| Formula | Symmetry | Case | Theory | Result | observed |
|---|---|---|---|---|---|
| NbP2Se6 | P1 | - | r2SCAN+rVV10 | calculated density 4.52 g/cm^3; formation energy with respect to competing phases 41 meV atom⁻¹; E_coh per atom 3.70 eV/atom | - |
| Ge3S5 | C2/m | - | r2SCAN+rVV10 | calculated density 3.27 g/cm^3; formation energy with respect to competing phases 10 meV atom⁻¹; E_coh per atom 3.81 eV/atom | - |
| NaFe4N4 | I4/m | - | r²SCAN | calculated density 4.93 g/cm^3; formation energy with respect to competing phases -1 meV atom⁻¹; E_coh per atom 4.49 eV/atom; DOS at the Fermi level 0.14 per eV per atom | - |
| Ge2TaSe4 | P-3m1 | - | r2SCAN+rVV10 | calculated density 6.64 g/cm^3; formation energy with respect to competing phases 41 meV atom⁻¹; E_coh per atom 4.40 eV/atom; DOS at the Fermi level 0.27 per eV per atom | - |
| Mg2O | P4/nmm | - | r²SCAN | calculated density 2.65 g/cm^3; formation energy with respect to competing phases 34 meV atom⁻¹; E_coh per atom 4.04 eV/atom; DOS at the Fermi level 0.13 per eV per atom | - |
| TeS7 | P2_1/c | - | r2SCAN+rVV10 | calculated density 2.72 g/cm^3; formation energy with respect to competing phases 26 meV atom⁻¹; E_coh per atom 2.98 eV/atom | - |
| NaCaNi2Ti8N12 | Pmma | - | r²SCAN | calculated density 4.75 g/cm^3; formation energy with respect to competing phases 54 meV atom⁻¹; E_coh per atom 5.90 eV/atom; DOS at the Fermi level 0.15 per eV per atom | - |
| YBiCoS5 | P1 | - | r2SCAN+rVV10 | calculated density 4.90 g/cm^3; formation energy with respect to competing phases 190 meV atom⁻¹; E_coh per atom 4.31 eV/atom | - |
| Cu2ScAlO4 | C2/m | - | r²SCAN | calculated density 4.82 g/cm^3; formation energy with respect to competing phases 61 meV atom⁻¹; E_coh per atom 5.73 eV/atom | - |
| Mn3SiBi2 | P-1 | - | r2SCAN+rVV10 | calculated density 8.41 g/cm^3; formation energy with respect to competing phases 63 meV atom⁻¹; E_coh per atom 3.53 eV/atom; DOS at the Fermi level 0.34 per eV per atom | - |
| CrN | P-6m2 | without spin polarization | r²SCAN | calculated density 6.92 g/cm^3; E_coh per atom 4.62 eV/atom; DOS at the Fermi level 0.724 per eV per atom | CrN (cubic, Fm-3m): density 6.14 g/cm³ (theoretical density); CrN (rock-salt, Fm-3m): cohesive energy 5.15 eV per atom |
| L10 TiGa | - | - | r²SCAN | calculated density 6.33 g/cm^3; E_coh per atom 4.29 eV/atom; DOS at the Fermi level 0.611 per eV per atom | - |
| SrCoO2F | P-1 | without spin polarization | r2SCAN+U | calculated density 5.18 g/cm^3 | - |
| V4CoGa3 | P-4m2 | - | r²SCAN | calculated density 7.24 g/cm^3; formation energy with respect to competing phases 78 meV atom⁻¹; E_coh per atom 4.21 eV/atom; DOS at the Fermi level 0.73 per eV per atom | - |
| Zr2C | P-3m1 | - | r²SCAN | calculated density 6.18 g/cm^3; E_coh per atom 7.03 eV/atom; DOS at the Fermi level 0.495 per eV per atom | - |
| MnCoIrSi | F-43m | - | r2SCAN+rVV10 | calculated density 11.30 g/cm^3; formation energy with respect to competing phases -12 meV atom⁻¹; E_coh per atom 5.77 eV/atom; DOS at the Fermi level 0.22 per eV per atom | - |
| YFeSiH | P4/nmm | - | r²SCAN | calculated density 5.12 g/cm^3; formation energy with respect to competing phases 18 meV atom⁻¹; E_coh per atom 4.59 eV/atom; DOS at the Fermi level 0.06 per eV per atom | - |
| ScFe | Pm-3m | - | r²SCAN | calculated density 4.92 g/cm^3; E_coh per atom 4.23 eV/atom; DOS at the Fermi level 1.454 per eV per atom | - |
| PdInF5 | C2/c | - | r²SCAN | calculated density 5.02 g/cm^3; formation energy with respect to competing phases 67 meV atom⁻¹; E_coh per atom 3.70 eV/atom | - |
| NbCo3P2 | Pm | - | r2SCAN+rVV10 | calculated density 7.90 g/cm^3; formation energy with respect to competing phases -9 meV atom⁻¹; E_coh per atom 5.52 eV/atom; DOS at the Fermi level 0.30 per eV per atom | - |
| ScSiBi4 | P-1 | - | r2SCAN+rVV10 | calculated density 8.45 g/cm^3; formation energy with respect to competing phases 94 meV atom⁻¹; E_coh per atom 3.41 eV/atom; DOS at the Fermi level 0.33 per eV per atom | - |
| RhVO4 | P-1 | - | r²SCAN | calculated density 6.07 g/cm^3; E_coh per atom 5.40 eV/atom; DOS at the Fermi level 0.024 per eV per atom | - |
| CoGaB | Immm | - | r²SCAN | calculated density 6.81 g/cm^3; E_coh per atom 4.70 eV/atom; DOS at the Fermi level 0.34 per eV per atom | - |
| Ca2TaTe4 | P2/m | - | r²SCAN | calculated density 5.78 g/cm^3; formation energy with respect to competing phases 72 meV atom⁻¹; E_coh per atom 4.24 eV/atom; DOS at the Fermi level 0.22 per eV per atom | - |